According to PBEsol, famatinite Cu3SbS4 (I-42m) (+0.5% uniaxial strain along [001]) has a calculated band gap of 0.00 eV. As measured, unstrained Cu3SbS4 (famatinite, I-42m) has a band gap of 0.74 eV (298 K).

At the PBEsol level, Pt2Pd5 (C2/m) shows a volume per atom of 14.6 Å³/atom.

At the HSE12 level, Al5N3O3 (Pmm2) shows a calculated minimum direct energy gap of 5.689 eV.

According to SCAN, AlMo3 (Fm-3m) has a density of states within about 0.2 eV of the Fermi energy of 0.801 states/eV per atom and a mean Fermi speed of 4.718 10⁵ m/s.

At the LDA level, Au8Li (I4/mmm) shows a lowest ω_opt(Γ) (< 0 if imaginary) of 62.80 cm^-1.

According to r2SCAN+D3(BJ), CdSiN2 (P-6m2) (on the lattice of ZnSiN2) has a mean NN distance of 1.802 Å and an average distance from the Cd site to its 3 nearest neighbors of 1.802 Å.

At the MACE-MPA-0+D3(BJ) (machine-learned potential) level, InSbS3 (P3m1) (remark: without LO-TO splitting) shows a highest optical phonon frequency at Γ of 312 cm^-1.

At the revM06 level, ZnInGaSe3Te (P1) (+1.2% uniaxial strain along [100]) shows a calculated minimum direct energy gap of 3.424 eV.

At the revPBE0 level, Mg2ZnAs2 (Ibam) (+3% uniaxial strain along [001], other dimensions held) (remark: doubtful: the run may have ended in a false, metastable or unconverged electronic or spin state) shows a calculated minimum direct energy gap of 0.205 eV.

At the HSEsol level, monoclinic Ga2Se3 (-2% uniaxial strain along [001]) shows a calculated band gap of 2.00 eV. Experimentally, unstrained Ga2Se3 (β, Cc) has a band gap of 1.96 eV (300 K, indirect, electroabsorption).

According to LAK, WMoO5 (Amm2) (at 2 GPa) has a density of states within about 0.2 eV of the Fermi energy of 0.284 states/eV per atom.

According to LDA (VWN), Co2AuSn (P4/mmm) (-2% biaxial strain in the (100) plane) has a net magnetic moment μ of 0.28 Bohr magnetons per atom.

At the HSE06 level, CuZnGa2 (Cmcm) (-3% biaxial strain in the (010) plane) shows a calculated band gap of 0.00 eV.

At the MACE-MPA-0 (machine-learned potential) level, CaBiSe2Br (C2/m) shows a lowest ω_opt(Γ) (< 0 if imaginary) of 19.97 cm^-1.

According to HSE06, Ca2MgAu2 (Immm) has a lowest ω_opt(Γ) (< 0 if imaginary) of 55.10 cm^-1.

At the PBEsol level, InScGe2O7 (C2) (C2 order with 33% unlike pairs) shows a volume per atom of 12.6 Å³/atom.